{"formula": "gas-phase dissociative electron attachment e⁻ + P(iPr)3 → P(iPr)2 + iPr⁻", "xc": "ωB97M-V//ωB97X-D3(BJ)", "remark": "not checked against measurements", "0 K thermochemical limit for the reaction [eV]": 3.10}
{"formula": "the gas-phase dissociative electron attachment e⁻ + GeMe3(OMe) → GeMe3⁻ + OCH3", "xc": "CCSD(T)//ωB97X-D3(BJ)", "remark": "not checked against measurements", "0 K thermochemical limit for the reaction [eV]": 2.88}
{"formula": "gas-phase ion-pair formation e⁻ + CoCp(CO)(CNMe) → CoCp(CNMe)⁻ + CO⁺ + e⁻", "case": "CNMe: methyl isocyanide", "xc": "B2GP-PLYP-D3(BJ)//ωB97X-D3(BJ)", "remark": "not checked against measurements; the double hybrid and the other functionals disagree", "0 K thermochemical limit for the reaction [eV]": 16.10}
{"formula": "gas-phase dissociative electron attachment e⁻ + LaEt3 → LaEt2⁻ (rearranged) + C2H5", "xc": "CCSD(T)//ωB97X-D3(BJ)", "remark": "not checked against measurements", "0 K thermochemical limit for the reaction [eV]": 1.90}
{"formula": "the gas-phase ion-pair formation e⁻ + SbCl2(OtBu) → SbCl2⁻ + OtBu⁺ (rearranged) + e⁻", "xc": "PBE0-D3(BJ)//ωB97X-D3(BJ)", "remark": "not checked against measurements; a ground state's spin is unsure", "0 K thermochemical limit for the reaction [eV]": 7.09}
{"formula": "the gas-phase dissociative ionization e⁻ + Co(EtCp)F → Co(EtCp)⁺ + F + 2 e⁻", "xc": "r²SCAN-D4//ωB97X-D3(BJ)", "remark": "not checked against measurements", "0 K thermochemical limit for the reaction [eV]": 11.93}
{"formula": "gas-phase dissociative ionization e⁻ + Sb(SiMe3)Cl2 → SbCl2 + SiMe3⁺ + 2 e⁻", "xc": "ωB97M-V//ωB97X-D3(BJ)", "remark": "not checked against measurements", "0 K thermochemical limit for the reaction [eV]": 8.65}
{"formula": "gas-phase dissociative electron attachment e⁻ + Pd(NH2)(hfac) → Pd(hfac) + NH2⁻", "case": "hfac: hexafluoroacetylacetonato", "xc": "r²SCAN-D4//ωB97X-D3(BJ)", "remark": "not checked against measurements", "0 K thermochemical limit for the reaction [eV]": 1.71}
{"formula": "gas-phase dissociative ionization e⁻ + CoCp(CO)(NMe3) → CoCp(NMe3)⁺ + CO + 2 e⁻", "xc": "r²SCAN-D4//ωB97X-D3(BJ)", "remark": "not checked against measurements; a ground state's spin is unsure", "0 K thermochemical limit for the reaction [eV]": 7.29}
{"formula": "the gas-phase dissociative ionization e⁻ + NbF5(OMe2) → NbF5 + Me2O⁺ + 2 e⁻", "xc": "PBE0-D3(BJ)//ωB97X-D3(BJ)", "remark": "not checked against measurements", "0 K thermochemical limit for the reaction [eV]": 10.48}
{"formula": "gas-phase dissociative ionization e⁻ + Al(OH)(Me-amd)2 → Al(OH)(Me-amd) + Me-amd⁺ (rearranged) + 2 e⁻", "case": "Me-amd: N,N'-dimethylacetamidinato", "xc": "r²SCAN-D4//ωB97X-D3(BJ)", "remark": "not checked against measurements", "0 K thermochemical limit for the reaction [eV]": 12.72}
{"formula": "gas-phase electron-impact dissociative ionization Cr(C6H6)(CO)2 + e⁻ → CO⁺ + Cr(C6H6)(CO) + 2e⁻", "xc": "PBE0-D3(BJ)//ωB97X-D3(BJ)", "remark": "not checked against measurements; a ground state's spin is unsure", "0 K thermochemical limit for the reaction [eV]": 15.53}
{"formula": "gas-phase dissociative ionization e⁻ + Zr(OMe)4(NCMe) → Zr(OMe)3(NCMe)⁺ + OCH3 + 2 e⁻", "case": "NCMe: acetonitrile", "xc": "PBE0-D3(BJ)//ωB97X-D3(BJ)", "remark": "not checked against measurements", "0 K thermochemical limit for the reaction [eV]": 8.55}
{"formula": "gas-phase dissociative electron attachment e⁻ + BH(iPr)2 → B(iPr)2⁻ + H", "xc": "PBE0-D3(BJ)//ωB97X-D3(BJ)", "remark": "not checked against measurements", "0 K thermochemical limit for the reaction [eV]": 4.14}
{"formula": "gas-phase ion-pair formation e⁻ + SiMe2(NMe2) → SiMe2⁻ + NMe2⁺ (rearranged) + e⁻", "xc": "CCSD(T)//ωB97X-D3(BJ)", "remark": "not checked against measurements", "0 K thermochemical limit for the reaction [eV]": 8.20}
{"formula": "gas-phase dissociative electron attachment e⁻ + InCl2(hmds) → InCl(hmds)⁻ + Cl", "case": "hmds: bis(trimethylsilyl)amido", "xc": "B2GP-PLYP-D3(BJ)//ωB97X-D3(BJ)", "remark": "not checked against measurements", "0 K thermochemical limit for the reaction [eV]": 0.85}